LAK on r2SCAN geometries run on a-InGaZnO (In:Ga:Zn = 1:2:1), O atom (of those within 4 Å) whose 1s level changes most at an O vacancy holding one H (charge +1) (remark: such values missed their lab check; a learned potential made the glass; some sites include a lasting rearrangement of the glass) finished: ¹⁷O C_Q magnitude (mean of 24 sites) = 4.30 MHz, unsigned ¹⁷O QCC (C_Q), min. over 24 sites = 1.69 MHz, greatest magnitude of C_Q = e²qQ/h for ¹⁷O among 24 sites = 6.35 MHz, ¹⁷O C_Q magnitude std. dev. (1σ, 24 sites) = 1.50 MHz, ¹⁷O C_Q magnitude (mean of the 5 sites with 2 Ga and 1 Zn neighbors) = 5.11 MHz, ¹⁷O C_Q magnitude (mean of the 3 sites with 2 In and 1 Ga neighbors) = 5.31 MHz
LAK on r2SCAN geometries run on amorphous In-Ga oxide (In:Ga = 1:5), O atom (of those within 4 Å) whose 1s level changes most at an O vacancy (charge +2) (remark: such values missed their lab check; a learned potential made the glass; some sites aren't minima in HSE06; most sites include a lasting rearrangement of the glass) finished: ¹⁷O C_Q magnitude (mean of the 4 sites with 2 In and 2 Ga neighbors) = 3.71 MHz, ¹⁷O C_Q magnitude (mean of the 6 sites with 1 In and 2 Ga neighbors) = 5.61 MHz
HSE06 on r2SCAN geometries run on a-InGaZnO (In:Ga:Zn = 3:1:1), hydroxyl's O at interstitial H (charge +1) (remark: such values missed their lab check; a learned potential made the glass; some sites aren't minima in HSE06; some sites include a lasting rearrangement of the glass) finished: ¹⁷O C_Q magnitude (mean of 32 sites) = 5.39 MHz, unsigned ¹⁷O QCC (C_Q), min. over 32 sites = 3.28 MHz, greatest magnitude of C_Q = e²qQ/h for ¹⁷O among 32 sites = 6.89 MHz, ¹⁷O C_Q magnitude std. dev. (1σ, 32 sites) = 0.92 MHz, ¹⁷O C_Q magnitude (mean of the 5 sites with 2 In and 1 Zn neighbors) = 5.70 MHz, ¹⁷O NQCC magnitude abs(C_Q), averaged over the 13 sites where it is bonded to 3 In = 5.25 MHz
HSE06 on r2SCAN geometries run on amorphous oxide of In and Ga in the atomic ratio 1:2, O atom (of those within 4 Å) whose 1s level changes most at an O vacancy (charge +2) (remark: such values missed their lab check; a learned potential made the glass; some sites include a lasting rearrangement of the glass) finished: ¹⁷O C_Q magnitude (mean of the 6 sites with 2 In and 2 Ga neighbors) = 1.80 MHz, ¹⁷O C_Q magnitude (mean of the 16 sites with 1 In and 2 Ga neighbors) = 5.51 MHz
LAK on r2SCAN geometries run on amorphous oxide of In and Ga in the atomic ratio 1:1, O atom (of those within 4 Å) whose 1s level changes most at an O vacancy holding one H (charge -1; with two electrons trapped on metals) (remark: such values missed their lab check; a learned potential made the glass; some sites may ionize in a larger cell; some sites aren't minima in HSE06; some sites include a lasting rearrangement of the glass; most sites are probably less stable than at charge +1) finished: ¹⁷O C_Q magnitude (mean of 33 sites) = 3.60 MHz, unsigned ¹⁷O QCC (C_Q), min. over 33 sites = 1.40 MHz, greatest magnitude of C_Q = e²qQ/h for ¹⁷O among 33 sites = 5.40 MHz, ¹⁷O C_Q magnitude std. dev. (1σ, 33 sites) = 1.16 MHz, ¹⁷O C_Q magnitude (mean of the 10 sites with 2 In and 1 Ga neighbors) = 4.12 MHz, ¹⁷O NQCC magnitude abs(C_Q), averaged over the 4 sites where it is bonded to 3 In = 3.67 MHz